First-principles data

At the DFT-PBEsol level, tetragonal RuCu<sub>2</sub>Al<sub>3</sub> (space group P4/mmm, tetragonal) shows a formation energy from the elements of -0.4 eV per atom.

According to DFT (r2SCAN), a neutral Te vacancy (site 2 of 2) in In4BiTe3 (space group I4/mmm) (32-atom cell) has an average outward relaxation of the first-neighbor shell around the defect of 0.049 angstrom and a displacement d<sub>max</sub> of the most displaced host atom of 0.064 angstrom.